DFT results

cubic perovskite CsCaCl3 [Pm-3m], on the r2SCAN+rVV10 structure by r²SCANh => computed minimum vertical gap between the valence and conduction bands 7.17 eV
chalcopyrite zinc germanium arsenide by B3LYP => computed minimum vertical gap between the valence and conduction bands 0.77 eV; vs measured: band gap 1.15 eV
Tm2CdS4 [Fd-3m, no. 227], on the r2SCAN structure by an optimally tuned hybrid (remark: 4f levels left out) => computed minimum vertical gap between the valence and conduction bands 2.79 eV; vs measured: band gap 2.4 eV (spinel)
tin niobate (SnNb2O6) [C2/c, no. 15], on the r2SCAN structure by QSGW with the vertex => computed minimum vertical gap between the valence and conduction bands 3.47 eV
tetragonal thallium indium diselenide by HSE06+D3 => computed minimum vertical gap between the valence and conduction bands 0.93 eV; vs measured: smallest direct gap 1.36 eV (TlSe type, single crystal, forbidden direct transition fit, optical absorption)
cadmium antimonide (CdSb) [Pbca, no. 61], on the r2SCAN+rVV10 structure by QSGW with the vertex => computed minimum vertical gap between the valence and conduction bands 0.71 eV
K2FeGe3Se8 [P2_1, no. 4], on the r2SCAN+rVV10 structure by B3LYP => computed minimum vertical gap between the valence and conduction bands 2.48 eV; vs measured: band gap 1.95 eV (monoclinic)
rutile stannic oxide, on the r2SCAN structure by HISS => computed minimum vertical gap between the valence and conduction bands 4.02 eV; vs measured: band gap 3.6 eV (bulk)